gaseous Ge(OH)2⁻, doublet, anion of: dihydroxogermanium
functional: ωB97X-D3(BJ)
distance between the central Ge atom and a coordinating O atom: 1.893 angstrom
O-Ge-O bond angle: 95 degrees

third intermediate in the aqueous cleavage of the Ge-O bond of Ge(OH)F2-OGe(OH)3 (a cluster model of GeO2) by water, 3 further explicit waters, in pure water, associative path; at this point: adduct
functional: B3LYP-D4/C-PCM
Ge–O(leaving group) distance: 1.866 angstrom

third intermediate in the aqueous cleavage of the Ge-O bond of Ge(OH)3-OGeH3 (a cluster model of GeO2) by water, 3 further explicit waters, in pure water, associative path; at this point: adduct
functional: B3LYP-D4/C-PCM
Ge–O(leaving group) distance: 2.000 angstrom

gaseous Ge(OEt)⁻, triplet, anion of: ethoxogermanium
functional: ωB97X-D3(BJ)
d(Ge–O): 1.892 angstrom

first intermediate in the aqueous cleavage of the Ge-O bond of Ge(OH)3-OGe(OH)3 (a cluster model of GeO2) by water, 3 further explicit waters, in pure water, associative path; at this point: adduct
functional: B3LYP-D4/C-PCM
Ge–O(leaving group) distance: 1.793 angstrom

transition state 2 of the aqueous-phase Ge(OH)3-OGeH3 + HF reaction (Ge–O scission, cluster model of GeO2), 3 further explicit waters, etchant at 1 mol/L, associative path; at this point: H transfer
functional: B3LYP-D4/C-PCM
Ge–O(leaving group) distance: 1.881 angstrom
unsigned wavenumber of the imaginary mode: 347 cm^-1

the gas-phase protolysis GeH4 + CH3OH → GeH3OCH3 + H2
functional: ωB97X-D3(BJ)
Ge-O distance (new bond, first product): 1.78 angstrom
MBO of the newly formed Ge–O bond in product 1: 0.99
Hirshfeld stockholder charge on the first product's germanium atom: 0.38 e
d(H–H) of the new bond in the second product: 0.76 angstrom
H–H Mayer bond order (newly formed bond, second product): 1.00

intermediate in the aqueous cleavage of the Ge-O bond of Ge(GeH3)3-OH (a cluster model of germanium) by HF with H3O⁺, 3 further explicit waters, etchant at 1 mol/L, its parts already together, associative path; at this point: adduct
functional: B3LYP-D4/C-PCM
Ge–O(leaving group) distance: 2.488 angstrom
internuclear separation R(Ge–F) of the new bond: 1.956 angstrom
∠(new ligand–central atom–leaving group): 178 degrees

third transition state in the aqueous cleavage of the Ge-O bond of Ge(OH)2F-OSiH3 (a cluster model of SiGe's oxide) by HF, 3 further explicit waters, etchant at 1 mol/L, associative path; at this point: 2 H transfers
functional: B3LYP-D4/C-PCM
Ge–O(leaving group) distance: 1.880 angstrom
unsigned wavenumber of the imaginary mode: 415 cm^-1

the third intermediate in the aqueous cleavage of the Ge-O bond of Ge(OH)3-OSiH3 (a cluster model of SiGe's oxide) by H2SO4, 3 further explicit waters, etchant at 1 mol/L, its parts already together, associative path; at this point: adduct
functional: B3LYP-D4/C-PCM
Ge–O(leaving group) distance: 2.021 angstrom

the first transition state in the aqueous cleavage of the Ge-O bond of Ge(OH)3-OSiH3 (a cluster model of SiGe's oxide) by H2SO4, 3 further explicit waters, etchant at 1 mol/L, its parts already together, associative path; at this point: Ge-O forms and H transfer
functional: B3LYP-D4/C-PCM
Ge–O(leaving group) distance: 1.808 angstrom
unsigned wavenumber of the imaginary mode: 671 cm^-1
interatomic distance r(Ge-O) for the developing bond: 2.130 angstrom
angle θ between the incipient bond and the bond to the leaving group (LG): 178 degrees

third intermediate in the aqueous cleavage of the Ge-O bond of GeCl2(OH)-OGeH3 (a cluster model of GeO2) by F⁻, 3 further explicit waters, etchant at 1 mol/L, associative path; at this point: adduct
functional: B3LYP-D4/C-PCM
Ge–O(leaving group) distance: 2.017 angstrom
internuclear separation R(Ge–F) of the new bond: 1.831 angstrom
∠(new ligand–central atom–leaving group): 88 degrees

gaseous Ge(OH), name: hydroxogermanium
functional: ωB97X-D3(BJ)
d(Ge–O): 1.786 angstrom

the fourth transition state in the aqueous cleavage of the Ge-O bond of Ge(OH)2F-OGe(OH)3 (a cluster model of GeO2) by acid hydrolysis with H3O⁺, 3 further explicit waters, etchant at 1 mol/L, associative path; at this point: Ge-O breaks
functional: B3LYP-D4/C-PCM
Ge–O(leaving group) distance: 2.673 angstrom
unsigned wavenumber of the imaginary mode: 54 cm^-1

the first transition state in the aqueous cleavage of the Ge-O bond of GeH2(GeH3)-OH (a cluster model of germanium) by HF, 3 further explicit waters, etchant at 1 mol/L, associative path; at this point: Ge-F forms and 4 H transfers
functional: B3LYP-D4/C-PCM
Ge–O(leaving group) distance: 1.972 angstrom
unsigned wavenumber of the imaginary mode: 347 cm^-1
interatomic distance r(Ge-F) for the developing bond: 2.162 angstrom
angle θ between the incipient bond and the bond to the leaving group (LG): 171 degrees

second reaction intermediate (IM2) in the aqueous-phase Ge–O scission of the GeO2 model cluster Ge(OH)F2-OGe(OH)3 by H3PO4, 3 further explicit waters, etchant at 1 mol/L, associative path; at this point: adduct
functional: B3LYP-D4/C-PCM
Ge–O(leaving group) distance: 1.845 angstrom

the first transition state in the aqueous cleavage of the Ge-O bond of GeH2(SiH3)-OH (a cluster model of SiGe) by acid hydrolysis with H3O⁺, 3 further explicit waters, etchant at 1 mol/L, associative path; at this point: Ge-O forms and H transfer
functional: B3LYP-D4/C-PCM
Ge–O(leaving group) distance: 1.905 angstrom
unsigned wavenumber of the imaginary mode: 222 cm^-1
interatomic distance r(Ge-O) for the developing bond: 2.831 angstrom
angle θ between the incipient bond and the bond to the leaving group (LG): 166 degrees

first transition state in the aqueous cleavage of the Ge-O bond of Ge(OH)3-OH by HF with H3O⁺, 3 further explicit waters, etchant at 1 mol/L, its parts already together, associative path; at this point: Ge-F forms and H transfer
functional: B3LYP-D4/C-PCM
Ge–O(leaving group) distance: 1.793 angstrom
unsigned wavenumber of the imaginary mode: 173 cm^-1
interatomic distance r(Ge-F) for the developing bond: 2.340 angstrom
angle θ between the incipient bond and the bond to the leaving group (LG): 81 degrees

the intermediate in the aqueous cleavage of the Ge-O bond of Ge(OGeH3)(OH)2-OGeH3 (a cluster model of GeO2) by HCl, 3 further explicit waters, etchant at 1 mol/L, its parts already together, associative path; at this point: adduct
functional: B3LYP-D4/C-PCM
Ge–O(leaving group) distance: 1.939 angstrom
internuclear separation R(Ge–Cl) of the new bond: 2.386 angstrom
∠(new ligand–central atom–leaving group): 178 degrees

third intermediate in the aqueous cleavage of the Ge-O bond of Ge(OH)2F-OSiH3 (a cluster model of SiGe's oxide) by water, 3 further explicit waters, in pure water, associative path; at this point: adduct
functional: B3LYP-D4/C-PCM
Ge–O(leaving group) distance: 2.017 angstrom

third transition state in the aqueous cleavage of the Ge-O bond of Ge(OH)3-OSiH3 (a cluster model of SiGe's oxide) by HF with H3O⁺, 3 further explicit waters, etchant at 1 mol/L, its parts already together, associative path; at this point: Ge-O breaks
functional: B3LYP-D4/C-PCM
Ge–O(leaving group) distance: 2.701 angstrom
unsigned wavenumber of the imaginary mode: 56 cm^-1

the first intermediate in the aqueous cleavage of the Ge-O bond of GeCl3-OGeH3 (a cluster model of GeO2) by H2O2 (keeping its O-O bond), 3 further explicit waters, etchant at 1 mol/L, associative path; at this point: adduct
functional: B3LYP-D4/C-PCM
Ge–O(leaving group) distance: 1.780 angstrom

third TS of the aqueous Ge(OH)2F-OGe(OH)3 + HCl reaction (Ge-O bond-breaking pathway, cluster model of GeO2), 3 further explicit waters, etchant at 1 mol/L, its parts already together, associative path; at this point: Ge-O breaks
functional: B3LYP-D4/C-PCM
Ge–O(leaving group) distance: 2.762 angstrom
unsigned wavenumber of the imaginary mode: 53 cm^-1

second reaction intermediate (IM2) in the aqueous-phase Ge–O scission of the GeO2 model cluster GeF3-OGe(OH)3 by H3PO4, 3 further explicit waters, etchant at 1 mol/L, associative path; at this point: adduct
functional: B3LYP-D4/C-PCM
Ge–O(leaving group) distance: 1.831 angstrom